We ran PBEsol on the neutral point defect V_Rb (site 2 of 3) in Rb3KCu2P2 (No. 6) (periodic cell with 32 atoms) and found that its computed maximum gap around the Fermi energy is 1.101 eV and its computed energy gap between occupied and unoccupied states is 0.000 eV. We ran optB86b-vdW on Mg3Au2In (Pmc21) and found that its electronic density of states near the Fermi level (within about 0.4 eV) is 0.297 states/eV per atom.